Simulation summary

[r2SCAN+rVV10] Ga2O3 with an amorphous structure, reaction Ga-O + H2S → Ga-SH + H-O of one molecule with one Ga-O bond, at one 1.79 Å bond picked for a low transition state and for a low product, with the attacked Ga bonded to 4 O, and the leaving O to 2 Ga at an angle of 103° to the bond, before the molecule comes (remark: a learned potential made the glass): net Bader charge of the gallium atom under attack = 1.90 e, Bader charge of the leaving oxygen = -1.23 e